| formula | case | method | remark | activation barrier from reactants adsorbed at infinite separation [eV] |
|---|---|---|---|---|
| the reaction Al(CH3CH(CH2)CH3)3* + IrCl(CO)3* → Al(CH3CH(CH2)CH3)3Cl* + Ir(CO)3* on Al/Ir-terminated IrAl(110) | - | optB88-vdW//rev-vdW-DF2 | the same calculation in rev-vdW-DF2 missed its lab check; only an estimate, as no saddle converged | 0.17 |
| the reaction CH3* + O* → CH2* + OH* on Mo(110) | - | r²SCAN+rVV10//rev-vdW-DF2 | the same calculation in rev-vdW-DF2 missed its lab check | 1.44 |
| CH2CHCHCH2* + O* → CH2CHCCH2* + OH* step on the (211) surface of Ir | - | rev-vdW-DF2 | this method missed its lab check | 2.16 |
| the reaction CH3C(C)CCH2* + O* → CH3C(C)CCH* + OH* on Ru(0001) | - | optB88-vdW//rev-vdW-DF2 | the same calculation in rev-vdW-DF2 missed its lab check | 1.58 |
| Si3H8* + Cl* → SiH3SiH2SiH2* + HCl* on Si-terminated Mo3Si(110) | - | rev-vdW-DF2 | this method missed its lab check | 1.14 |
| the reaction NH3* + O* → NH2* + OH* on Ni-terminated δ-Ni2Si(100) (axes b < a < c) | - | rev-vdW-DF2 | this method missed its lab check | 0.68 |
| reaction MoH* + H* → Mo* + H2* on Si-terminated hexagonal MoSi2(10-11) | - | r²SCAN+rVV10//rev-vdW-DF2 | the same calculation in rev-vdW-DF2 missed its lab check; probably too high; only an estimate, as no saddle converged; the top lies below the separated reactants or products | 0.90 |
| elementary step MoO2NCl* + H* → MoO2N* + HCl* on β-Mo2N(001) with mixed Mo/N termination | - | r²SCAN+rVV10//rev-vdW-DF2 | the same calculation in rev-vdW-DF2 missed its lab check; the program warned about an electronic state; only an estimate, as no saddle converged | 1.96 |
| the reaction Ta(CH3)* + H* → Ta* + CH4* on Si-terminated TaSi2(10-12) | - | optB88-vdW//rev-vdW-DF2 | the same calculation in rev-vdW-DF2 missed its lab check; the saddle is only one stage's, and another may be higher; DFT didn't follow the whole path | 1.00 |
| reaction H2* + O* → OH* + H* on Ru/Si-terminated CsCl-type RuSi(110) | - | RPBE//rev-vdW-DF2 | - | 0.73 |
| reaction ScCp2* + AlH(CH3)2Cl* → ScHCp2* + Al(CH3)2Cl* on Al/Sc-terminated Al3Sc(111) | - | optB88-vdW//rev-vdW-DF2 | the same calculation in rev-vdW-DF2 missed its lab check; the saddle is only one stage's, and another may be higher; DFT didn't follow the whole path | 0.78 |
| reaction Ni(EtCp)2* + O* → Ni(cyclo[C(CHCH3)CHCHCHCH])(EtCp)* + OH* on Ni(111) | - | optB88-vdW//rev-vdW-DF2 | the same calculation in rev-vdW-DF2 missed its lab check; the barrier may be too low, as DFT didn't follow the whole path | 0.94 |
| the reaction TiCpCl3* + AlI2* → TiCpCl2* + AlClI2* on Al-terminated Al3Ti(110) | - | r²SCAN+rVV10//rev-vdW-DF2 | the same calculation in rev-vdW-DF2 missed its lab check; may include the slab's own magnetism; the program warned about an electronic state; the path may rise further; only an estimate, as no saddle converged | 0.14 |
| reaction PtF6* + Si* → PtF5* + SiF* on Si-terminated PtSi(011) (axes b < a < c) | - | RPBE//rev-vdW-DF2 | the surface itself rearranges; DFT didn't follow the whole path | 0.72 |
| reaction TiCpCl2* + AlH(CH3)2Cl* → Ti(CH3)CpCl2* + AlH(CH3)Cl* on Al-terminated γ-TiAl(110) | - | rev-vdW-DF2 | this method missed its lab check; a bond is so stretched that an adsorbate may be little more than its pieces; the barrier may be far too high, as the path may not begin at the reactant's lowest pose; only an estimate, as no saddle converged; further bonds break past the saddle | 1.24 |
| elementary step H2O* + Cl* → HCl* + OH* on C49-phase TiSi2(021) with Si termination (axis order a < c < b) | - | rev-vdW-DF2 | this method missed its lab check | 0.70 |
| WCl6* + Zn* → WCl5* + ZnCl* step on the (110) surface of W | - | RPBE//rev-vdW-DF2 | only an estimate, as no saddle converged | 0.07 |
| WCl* + H* → W* + HCl* on tetragonal WSi2 (112), Si-terminated surface | - | optB88-vdW//rev-vdW-DF2 | the same calculation in rev-vdW-DF2 missed its lab check; only an estimate, as no saddle converged | 2.83 |
| the reaction iPr-amd* + H2O2* → HiPr-amd* + OOH* on Cu(111) | HiPr-amd: N,N'-diisopropylacetamidine, iPr-amd: N,N'-diisopropylacetamidinate | rev-vdW-DF2 | this method missed its lab check | 0.10 |
| the reaction CH3CN* + O* → CH2CN* + OH* on Co(0001) | - | r²SCAN+rVV10//rev-vdW-DF2 | the same calculation in rev-vdW-DF2 missed its lab check | 1.31 |
| reaction SiH4* + Cl* → SiH3* + HCl* on Co/Si-terminated CoSi(100) precovered with 8.5 Cl per nm² | supercell area of 1.17 nm² | r²SCAN+rVV10//rev-vdW-DF2 | the same calculation in rev-vdW-DF2 missed its lab check on clean surfaces' barriers; the surface itself rearranges; the layer rearranges into a higher form than its reference, and a lower one may exist; the barrier may be too high, as the path starts above the reactants' lowest state; the slab's lower magnetic state isn't used | 1.87 |
| the reaction AlH(CH3)2* + RhF6* → AlH(CH3)2F* + RhF5* on Al/Rh-terminated RhAl(110) | - | rev-vdW-DF2 | this method missed its lab check; a bond is so stretched that an adsorbate may be little more than its pieces; only an estimate, as no saddle converged | 0.11 |
| the reaction Rh(CH2CHCH2)3* + O* → Rh(CH2CHCH2)2* + CH2CHCH2O* on Rh(111) | - | rev-vdW-DF2 | this method missed its lab check; a lower path, on which other bonds change too, may exist; only an estimate, as no saddle converged | 0.19 |